We ran DFT (PBE) on Ti₂SeS (P6̄m2, no. 187) and found that its average DOS within approximately ±0.2 eV of the Fermi level is 0.602 states/eV per atom and its average vF is 2.403 10⁵ m/s.